First-principles data

## Fe₅Al₆ (space group Immm, #71)
r2SCAN meta-GGA results
magnetic moment per atom: 0.67 μB/atom

## K₄ThO₄ (space group C2/m, #12), Oᵢ⁰, periodic cell with 27 atoms
DFT-LDA results
remark: doubtful: the moment doesn't fit the electron count, so bands are partly filled on this k-mesh
theoretical width of the largest electronic gap close to EF: 1.889 eV
theoretical ε(lowest unoccupied) − ε(highest occupied): 0.000 eV

## B2 Mn2 Y1 (space group I4/mmm), neutral Mn-on-Y antisite defect, 25-atom cell, from the pure elements
HSE06 hybrid DFT results
remark: doubtful: it includes the strain energy of another functional's geometry
formation enthalpy: 2.15 eV

## Sc₃Ir₂Cu(100) (space group Cmmm, #65), 9.1 Å thick
PET-OMat-S (machine-learned potential) results
surface formation energy: 1.34 J m-2

## Sc5Ga2Si (space group Fmmm), Mg substituting for Sc (11-fold site), 1 in 20
OFR2 results
electronic density of states near the Fermi level (within about 0.4 eV): 0.984 states/eV per atom

## La₆YSe₈ (space group I4/mmm, #139), V_La⁰, 30-atom supercell, elemental reference states
r2SCAN meta-GGA results
formation enthalpy: 2.22 eV

## TiIrP (space group Pnma, #62), Oᵢ⁰, periodic cell with 24 atoms
BLYP results
electronic density of states near the Fermi level (within about 0.4 eV): 0.400 states/eV per atom

## Rh₃Al₄ (space group R-3m, #166), V_Rh⁰ (11-fold site), periodic cell with 28 atoms
r²SCAN+SOC results
electronic density of states near the Fermi level (within about 0.4 eV): 0.351 states/eV per atom

## Ta2C (space group P-31m), (10-11) surface, 10.1 Å film
DFT (PBEsol) results
surface formation energy: 3.32 J m-2

## Pb3Sn2STe4 (space group R3m)
DFT (PBEsol) results
compression modulus: 48 GPa

## PtNi₆Zn₂(100) (space group C2/m, #12), 15.1 Å thick
DFT (PBEsol) results
theoretical energy gap: 0.00 eV

## double perovskite lanthanum zinc titanate(010), 8.4 Å thick
r2SCAN meta-GGA results
ionisation energy: 5.99 eV